monoclinic Zr₄CTe₅ (space group C2/m, monoclinic) was studied in r2SCAN+rVV10 (remark: metallic, and in good metals electrons carry most of the heat), where its bulk-to-shear modulus ratio equals 1.54, its vl equals 3.99 km/s, its vt equals 2.36 km/s, its Debye sound velocity vD equals 2.61 km/s, its Debye characteristic temperature equals 266 K and its minimal lattice thermal conductivity (k_min) equals 0.57 W m-1 K-1.
orthorhombic TaRh₂ (space group Pnma, orthorhombic) was studied in DFT (r2SCAN), where its density of states at the Fermi level with spin-orbit coupling equals 0.41 per eV per atom and its cohesive energy including spin-orbit coupling equals 6.63 eV atom⁻¹.
Within r2SCAN+rVV10, orthorhombic ZrSe₃ (space group Cmcm, orthorhombic) is found to have an EFG tensor eigenvalue Vzz for Zr of -0.59 ×10²¹ V/m², a quadrupole asymmetry parameter for zirconium of 0.92, a size of the Zr NMR quadrupolar coupling CQ of 2.50 MHz and a position of the highest-frequency peak in the zirconium NQR spectrum of 0.670 MHz.
Within hybrid DFT (HSE06), orthorhombic RbEr₂Cu₃Se₅ (space group Cmcm, orthorhombic) (remark: 4f levels left out) is found to have a calculated band-gap energy of 2.0 eV.
orthorhombic Fe₂NiPt (space group Pmmm, orthorhombic) was studied in DFT (r2SCAN), where its density of states at the Fermi level with spin-orbit coupling equals 0.61 per eV per atom and its cohesive energy including spin-orbit coupling equals 4.94 eV atom⁻¹.
Within DFT (r2SCAN), orthorhombic SrPdS₂ (space group Cmcm, orthorhombic) is found to have a distance between the nearest palladium and sulfur atoms of 2.37 Å and a distance between the nearest strontium and sulfur atoms of 2.97 Å.
Within r2SCAN+rVV10, trigonal Cs₃SrPu₂Br₉ (space group P3̄m1, trigonal) is found to have a distance between the nearest plutonium and bromine atoms of 2.93 Å, a distance between the nearest strontium and bromine atoms of 2.95 Å and a distance between the nearest cesium and bromine atoms of 4.12 Å.
orthorhombic Sr₃In₃Ga₈ (space group Immm, orthorhombic) was studied in DFT (r2SCAN), where its Sr 4d partial density of states at the Fermi level per eV per Sr atom equals 0.28, its In 5s partial density of states at the Fermi level per eV per In atom equals 0.11, its In 5p partial density of states at the Fermi level per eV per In atom equals 0.25, its Ga 4s partial density of states at the Fermi level per eV per Ga atom equals 0.052 and its Ga 4p partial density of states at the Fermi level per eV per Ga atom equals 0.23.
NiPt12In3 (space group P4/mmm) was studied in DFT (r2SCAN), where its magnitude of the Ni spin magnetic moment with spin-orbit coupling equals 1.15 μB.
Within hybrid DFT (HSE06), K2Cu2PaTe4 (space group C2/m) is found to have a calculated band-gap energy of 1.1 eV.
Within r2SCAN+rVV10, tetragonal BaCuAgSb₂ (space group I4̄m2, tetragonal) is found to have a distance between the nearest silver and antimony atoms of 2.74 Å, a distance between the nearest copper and antimony atoms of 2.74 Å and a distance between the nearest barium and antimony atoms of 3.66 Å.
Ba2Pd6GaSi (space group C2/m) was studied in DFT (r2SCAN), where its C11 equals 125 GPa, its C12 equals 68.2 GPa, its C13 equals 65.6 GPa, its C22 equals 116 GPa, its C23 equals 72.0 GPa and its C33 equals 118 GPa.